Computed values

free-standing graphene sheet with one Se atom on it and a V_6 pore (one missing hexagon) whose 6 edge atoms are replaced by O by r2SCAN+rVV10 (remark: r2SCAN+rVV10 missed the one such barrier measured) -> transition-state energy for permeation relative to the free atom 0.15 eV
Nb adatom on a free-standing 1T-TiS2 monolayer containing a single top-layer S vacancy by RPBE on r2SCAN+rVV10 geometries (remark: the same calculation in r2SCAN+rVV10 missed its lab check) -> transition-state energy for penetration relative to the free atom -3.76 eV, energy at the top of the pass-through path measured from the adatom state on the pristine monolayer 1.66 eV